tungsten mononitride(10$\bar{1}$0) surface (P6$_{3}$mc, hexagonal), 10.1 Å slab by DFT (PBE) -> mean distance to the nearest neighbour 1.997 Å, distance between the film's outermost nuclei 8.766 Å, shortest distance between two atoms 1.961 Å
ordered NiGe$_{0.5}$Si$_{0.5}$(100) surface (P2$_{1}$, monoclinic), 13.8 Å slab by DFT (PBEsol) -> mean distance to the nearest neighbour 2.339 Å, distance between the film's outermost nuclei 12.61 Å, shortest distance between two atoms 2.241 Å
GeSb$_{2}$Se$_{2}$Te$_{2}$ (R3m, rhombohedral), ultrathin sheet, 2 layers thick by rev-vdW-DF2 -> mean distance to the nearest neighbour 2.872 Å, height between the outermost atoms 24.16 Å, mean spacing of the layers 13.45 Å
MnZnTe2 (Pnnm), (001) surface, 6.3 Å film by DFT-LDA -> mean distance to the nearest neighbour 2.574 Å, distance between the film's outermost nuclei 4.418 Å, shortest distance between two atoms 2.496 Å
SnZrSe$_{3}$S, ultrathin sheet by DFT-LDA -> mean distance to the nearest neighbour 2.588 Å, height between the outermost atoms 3.251 Å, lattice constant a 3.653 Å, lattice constant b 6.578 Å, mean distance from Se to its 3 nearest neighbours 2.694 Å, mean distance from S to its 3 nearest neighbours 2.558 Å
FeS2, (001) film, about 8 Å thick, with Te for the outermost S by DFT-LDA -> mean distance to the nearest neighbour 2.184 Å
Au$_{4}$Ti(110) surface (I4/m, tetragonal), 9.1 Å slab by r2SCAN meta-GGA -> mean distance to the nearest neighbour 2.775 Å, distance between the film's outermost nuclei 8.127 Å, shortest distance between two atoms 2.718 Å
FeNi(100) surface (C2/m, monoclinic), 8.2 Å slab by DFT (PBE) -> mean distance to the nearest neighbour 2.453 Å, distance between the film's outermost nuclei 6.098 Å, shortest distance between two atoms 2.450 Å
Sc$_{2}$CaCO$_{2}$(100) surface (I4/mmm, tetragonal), 3.9 Å slab by DFT (PBE) -> mean distance to the nearest neighbour 2.100 Å, distance between the film's outermost nuclei 3.890 Å, shortest distance between two atoms 2.046 Å
NiPd(11$\bar{2}$0) surface (R$\bar{3}$m, rhombohedral), 8.1 Å slab by DFT (PBE) -> mean distance to the nearest neighbour 2.522 Å, distance between the film's outermost nuclei 6.816 Å, shortest distance between two atoms 2.425 Å
bcc iron(110) surface, 5.9 Å slab by DFT (PBEsol) -> mean distance to the nearest neighbour 2.425 Å, distance between the film's outermost nuclei 3.998 Å, shortest distance between two atoms 2.425 Å
BaSeS(010) surface (Cc, monoclinic), 9.8 Å slab by DFT (PBE) -> mean distance to the nearest neighbour 2.551 Å, distance between the film's outermost nuclei 7.948 Å, shortest distance between two atoms 2.254 Å
orthorhombic zinc germanium nitride(100) surface, 13.5 Å slab by DFT-LDA -> mean distance to the nearest neighbour 1.851 Å, distance between the film's outermost nuclei 11.92 Å, shortest distance between two atoms 1.757 Å
Ti$_{3}$SeS$_{2}$(010) surface (Cm, monoclinic), 8.2 Å slab by DFT (PBEsol) -> mean distance to the nearest neighbour 2.419 Å, distance between the film's outermost nuclei 7.314 Å, shortest distance between two atoms 2.338 Å
Ga2Al2Sb3As (R3m), (11-20) surface, 10.8 Å film by DFT (PBE) -> mean distance to the nearest neighbour 2.599 Å, distance between the film's outermost nuclei 9.383 Å, shortest distance between two atoms 2.440 Å
yttrium nickel borocarbide(100) surface (I4/mmm, tetragonal), 7.1 Å slab by DFT (PBE) -> mean distance to the nearest neighbour 1.835 Å, distance between the film's outermost nuclei 5.497 Å, shortest distance between two atoms 1.458 Å